Compound & Case & Method & Remark & Quadrupole coupling constant C_Q of ¹¹⁵In [MHz] \\
\hline
In-Zn-O in the amorphous phase (In:Zn at. ratio 5:1) & In atom (bonded to 5 O at 2.07 to 2.20 Å), quenched sample no. 4, free of defects & r²SCAN with semicore states & such values missed their lab check, which had only other elements; a learned potential made the glass & -138 \\